First-principles data

Compound & Symmetry & System & Functional & Nearest-neighbour F–Al distance, charge state +1 [angstrom] & Nearest-neighbour F–Al distance, charge state -1 [angstrom] \\
\hline
GaAlSb2 & P-4m2 & interstitial F, an ordered alloy & HSE06 hybrid DFT & 1.75 & 1.94 \\